Calculated properties

Ta on the Zr site (TaZr) in intermetallic ZrTiSn (No. 129) (on 1 of 8 sublattice sites) was studied in r2SCAN+rVV10+SOC (remark: doubtful: it includes the strain energy of another functional's geometry), where its energy of substitution equals 1.53 eV.
Within DFT-r2SCAN, Sr on the La site (SrLa) in m-LaNbO4 (on 1 of 4 sublattice sites) is found to have an energy of substitution of 4.44 eV.
Pb on the Bi site (PbBi) in RbLi2BiCl6 (rubidium lithium bismuth chloride) (No. 148) (on 1 of 4 sublattice sites) was studied in r2SCAN+rVV10 (remark: doubtful: it includes the strain energy of another functional's geometry), where its energy of substitution equals 0.88 eV.
In on the Sn site (InSn) in intermetallic PtAu2Sn3 (No. 167) (on 1 of 12 sublattice sites) was studied in PET-OMAD-S (machine-learned potential), where its energy of substitution equals -0.01 eV.
Au on the Pt site (AuPt) in intermetallic Mg2LaPt2 (No. 139) (on 1 of 10 sublattice sites) was studied in PET-OMat-S (machine-learned potential), where its energy of substitution equals 0.57 eV.
Sc substituting for Zr (site 1 of 2) in Zr3Ir2NiZn2Ga (Cm) (1 in 9) was studied in vdW-DF3-opt1 (remark: doubtful: it includes the strain energy of another functional's geometry), where its energy of substitution equals -0.09 eV.
Within optB86b-vdW, Pb on the Ga site (PbGa) in ordered In0.5Ga0.25Al0.25N (No. 111) (on 1 of 4 sublattice sites) (remark: doubtful: it includes the strain energy of another functional's geometry) is found to have an energy of substitution of 3.06 eV.
Within optB88-vdW, Sc on the W site (ScW) in ordered W0.5Mo0.5SSe (No. 31) (on 1 of 4 sublattice sites) (remark: doubtful: it includes the strain energy of another functional's geometry) is found to have an energy of substitution of -0.66 eV.
Zn substituting for In in Sr2MgIn2 (P4/mbm) (1 in 12) was studied in AM05 (remark: doubtful: it includes the strain energy of another functional's geometry), where its energy of substitution equals 0.87 eV.
Sb substituting for As in chalcopyrite ZnSiAs2 (I-42d) (1 in 16) was studied in SOGGA, where its energy of substitution equals 0.67 eV.
Within DFT-PBEsol, Ga substituting for Si in Cu5Si2S7 (P1) (1 in 4) is found to have an energy of substitution of 0.18 eV.
Na substituting for Nb in A15 Nb3Ge (Pm-3n) (1 in 24) was studied in DFT-PBEsol, where its energy of substitution equals 2.29 eV.